Formula  Space group  System  Theory  Remark  Result
V$_2$Se$_3$ (vanadium selenide)  Cm  (010) face, 5.2 Å thick film  PBEsol+DMFT  -  largest persistent d-electron local moment in the paramagnet 1.879 μ_B; largest instantaneous d-shell magnetic moment 2.434 μ_B
Rb$_2$MgMnF$_6$ (rubidium magnesium manganese fluoride)  P4/mmm  Zn replacing Mg, site fraction 1/4  HSE06 hybrid DFT  not the ground state  calculated largest energy gap near the Fermi level 4.811 eV; calculated gap between the highest occupied and lowest unoccupied levels 4.811 eV; net spin magnetic moment per cell 20 μ_B; maximum atom-resolved spin moment 4.436 μ_B
intermetallic Nb$_2$WCu$_2$Al$_4$  Cm  -  SevenNet-l3i5 (machine-learned potential)  -  polycrystalline shear modulus in the Voigt-Reuss-Hill approximation 47.46 GPa; modulus of elasticity (Hill average) 128.6 GPa; max. Γ phonon freq. (computed cell) 407.4 cm-1; ν$_H$ 0.355; longitudinal wave velocity of the polycrystalline aggregate 5.396 km/s; polycrystalline transverse sound velocity 2.558 km/s
MgCd$_3$STe$_3$  P3m1  (11-20) face, 6.7 Å thick film  DFT-LDA  doubtful: it includes the strain energy of another functional's geometry  γ$_{surf}$ 0.42 J/m^2